the DyIrSi3(100) surface (I4mm) was studied in DFT (r2SCAN), where its work function equals 4.33 eV.

Within DFT (r2SCAN), the ThZr2W3Re3(0001) surface (P-3m1) is found to have a work function of 2.50 eV.

The (001) surface of LuGe (Cmcm) was studied in DFT-PBE, where its work function equals 3.46 eV.

the LaZrSb(001) surface (P4/nmm) was studied in DFT-PBE, where its work function equals 2.15 eV.

The (100) surface of Hf2N2Po (C2/c) was studied in r2SCAN+rVV10, where its work function equals 4.45 eV.

Within DFT-PBE, the (001) surface of BaLaBi (I4/mmm) is found to have a work function of 1.88 eV.

Within r2SCAN+rVV10, the CaNiGe3(100) surface (I4mm) (spin-restricted) is found to have a work function of 4.10 eV.

Within DFT (r2SCAN), the BaNiSn(010) surface (Pnma) (spin-restricted) is found to have a work function of 2.62 eV.

the YAl2Si2(01-11) surface (P-3m1) was studied in DFT (r2SCAN), where its work function equals 3.48 eV.

Within DFT-PBE, the PtPb4(001) surface (P4/nbm) is found to have a work function of 3.72 eV.

the ZrPt(001) surface (Pmma) was studied in r2SCAN+rVV10, where its work function equals 3.68 eV.

Within DFT-PBE, the (001) surface of Ba2Bi (I4/mmm) is found to have a work function of 1.86 eV.